formula; system; method; remark; ionization potential [eV]
HfPt2S3Se3; sheet; TM; doubtful; 5.65
double perovskite Ca2AlTaO6(010) surface; 8.1 Å film; rev-vdW-DF2; -; 6.12